When a neutral Mo vacancy in WMoN2 [Pmm2] (32-atom cell) is calculated with PBE, the mean outward shift of the defect site's first shell of neighbours is 0.036 Å and the largest shift of a host atom is 0.099 Å.
When HgPb$_{2}$SnS$_{4}$ [P2/m, monoclinic] is calculated with r²SCAN, the volume is 24.6 Å³ per atom.
When HfZrCN(11$\bar{2}$0) [R3m, rhombohedral] (9.7 Å film) is calculated with PBE, the density of states within about 0.2 eV of the Fermi level is 0.374 states/eV per atom.
When a 2D slab of HfSTe [P3m1, trigonal] (1 layer) is calculated with PBE+D3(BJ), the work function is 4.69 eV.